DFT results

Within DFT (r2SCAN), Pd4Au [Immm] is found to have a total DOS at the Fermi energy calculated with SOC of 1.34 per eV per atom.
Within r2SCAN+rVV10, the 193Ir Mössbauer spectrum of Y6IrTe5 [C2/m] is found to have an isomeric shift of iridium referred to Ir metal of 3.27 mm/s.
Within DFT (r2SCAN), Sr3Pd6As4P2 [Immm] is found to have a distance between nearest phosphorus atoms of 2.21 Å, a minimum palladium–phosphorus bond distance d_min of 2.37 Å, a minimum palladium–arsenic bond distance d_min of 2.55 Å and a minimum strontium–palladium bond distance d_min of 3.24 Å.
Ni2CdAsO6 [P1] was studied in r2SCAN+U, where its minimum arsenic–oxygen bond distance d_min equals 1.79 Å, its minimum nickel–oxygen bond distance d_min equals 1.87 Å and its minimum cadmium–oxygen bond distance d_min equals 2.15 Å.
the Ca-Sn compound Ca3Sn2 [P43212] was studied in DFT (r2SCAN), where its zz component of the Sn electric-field-gradient tensor in its principal axis system equals 16.7 ×10²¹ V/m² and its electric field gradient asymmetry η at the tin nucleus equals 0.19.
Within DFT (r2SCAN), Nb3SiC [Cmcm] is found to have a Nb 4d orbital occupancy per atom of 4.2, a band center ε_4d − EF of occupied Nb states of -3.01 eV, a Si 3p orbital occupancy per atom of 2.8, a band center ε_3p − EF of occupied Si states of -3.70 eV, a C 2p orbital occupancy per atom of 3.2 and a band center ε_2p − EF of occupied C states of -4.40 eV.
lithium iridium technetium oxide (Li4IrTcO6) [C2] was studied in DFT (r2SCAN), where its ⟨V_Bader⟩(Li) equals 2.8 Å3, its ⟨V_Bader⟩(Ir) equals 12.2 Å3, its ⟨V_Bader⟩(Tc) equals 9.9 Å3 and its ⟨V_Bader⟩(O) equals 12.2 Å3.
Cs2MnO4 (cesium manganate(VI)) [Cc] was studied in hybrid DFT (HSE06), where its theoretical smallest valence-to-conduction band separation at the same k-point equals 2.11 eV.
Within r2SCAN with spin–orbit coupling, Mn2YLaSi2C [Cm] is found to have a magnetocrystalline anisotropy coefficient of 0.095 MJ/m³ and a magnetic anisotropy ΔE of 0.037 meV per magnetic atom.
Within DFT (r2SCAN), the Pd-Hf-Ga compound Pd2HfGa [Pmmn] is found to have a Ga 4p orbital occupancy per atom of 2.5 and a band center ε_4p − EF of occupied Ga states of -3.32 eV.
sodium silver molybdenum oxide (NaAgMoO4) [Pnma] was studied in r2SCAN with spin–orbit coupling, where its band gap Eg including spin-orbit coupling (r2SCAN) equals 2.74 eV.
TlMnGe2Br8 [P-1] was studied in r2SCAN+U+rVV10, where its Tl 6s orbital occupancy per atom equals 2.0, its occupied Tl 6s band centre relative to the VBM equals -3.78 eV, its Tl 6p orbital occupancy per atom equals 0.7, its Mn 3d orbital occupancy per atom equals 5.2, its occupied Mn 3d band centre relative to the VBM equals -4.25 eV and its Ge 4s orbital occupancy per atom equals 1.9.
Within DFT (r2SCAN), CuLaSiN [P4/nmm] is found to have a wavelength of the reflectance dip of 500 nm and a R at the reflectance dip of 28 %.
Within DFT (r2SCAN), the Ti-Nb-Ga compound TiNbGa2 [P4/mmm] is found to have a compression modulus of 144 GPa.
Hf3ZrC2Sb2 [P3m1] was studied in DFT (r2SCAN), where its enthalpy of formation equals -0.85 eV/atom.
Within r2SCAN+rVV10 shifted to the HSE06 gap, thallium scandium selenide (TlScSe2) [P63/mmc] is found to have a n⊥c (λ = 589 nm) of 3.16 and a refractive index for 589 nm light polarised parallel to the c-axis of 3.32.
the Ca-Zn-Bi compound Ca2Zn3Bi4 [Cmce] was studied in r2SCAN+rVV10, where its ħω_p equals 3.09 eV, its root-mean-square Fermi velocity equals 5.47 ×10⁵ m/s, its ρ·λ equals 33.5 ×10⁻¹⁶ Ω m², its smallest principal plasma frequency equals 1.64 eV, its largest principal value of ωp equals 4.49 eV and its figure of merit ρλ along the optimal transport axis equals 18.0 ×10⁻¹⁶ Ω m².
Within DFT (r2SCAN), the Y-Sc-Pd compound YSc2Pd9 [P4/mmm] is found to have a volume-normalized absorption cross section of a small nanosphere in water (400–700 nm) of 8.3 μm²/μm³ and a volume-normalized absorption cross section of a small nanosphere in water (700–1350 nm) of 5.6 μm²/μm³.
the Cu-Au compound CuAu8 [I4/mmm] was studied in DFT (r2SCAN), where its compression modulus equals 155 GPa.
potassium cerium plutonium selenide (K3Ce3PuSe8) [R-3m] was studied in r2SCAN+rVV10, where its total DOS at the Fermi energy calculated with SOC equals 1.09 per eV per atom.
Mn2RhIr6 [C2/m] was studied in DFT (r2SCAN), where its 3d-projected local density of states at the Fermi level per eV per manganese atom equals 0.50, its 4d-projected local density of states at the Fermi level per eV per rhodium atom equals 1.02 and its 5d-projected local density of states at the Fermi level per eV per iridium atom equals 0.89.
Within DFT (r2SCAN), MnRh3Pt12 [P4/mmm] is found to have a theoretical electronic band gap Eg with SOC included of 0.00 eV.
Within r2SCAN+U+rVV10, sodium lead chromium chloride (NaPb2CrCl8) [P2/m] is found to have a magnitude of the Cr spin magnetic moment with spin-orbit coupling of 2.75 μ_B.
TiRhPt4 [C2/m] was studied in DFT (r2SCAN), where its ρ × λ (worst axis) equals 12.2 ×10⁻¹⁶ Ω m².